| formula | space group | case | functional | isotropic ¹⁴N hyperfine coupling a [MHz] | axial ¹⁴N hyperfine coupling b (A∥ = a + 2b) [MHz] | quadrupole coupling eQVzz/h of ¹⁴N [MHz] | field-gradient asymmetry η | net spin on the atom (in its Voronoi cell) [electrons] | net p spin on the atom (in its PAW sphere) [electrons] |
|---|---|---|---|---|---|---|---|---|---|
| h-BN | P63/mmc | Al on B's site next to a vacancy of N, at the measured lattice, charge 0, spin 1/2, about C2 symmetry, nucleus: N with 3 B at 1.43 to 1.46 Å, 1.43 Å from the atom with the most spin, mean of 2 alike | HSE06 | 1.95 | 0.84 | -0.41 | 0.38 | 0.004 | 0.001 |